Simulation summary

crystal  case  functional  remark  change from spin-orbit coupling in the optical effective mass (undoped host with as many electrons in rigid bands) [%]
tungsten-doped GeO₂ in the rutile (P42/mnm) structure (W on 2.08% of Ge sites, 7.5×10²⁰ W atoms per cm³)  periodic array of neutral dopants, at the undoped r2SCAN lattice, site symmetry mmm  r²SCAN  the same calculation in HSE06 missed its lab check; another form is close in energy, and other methods may prefer it; dopant states pin the Fermi level, so the carrier count is an estimate  0.0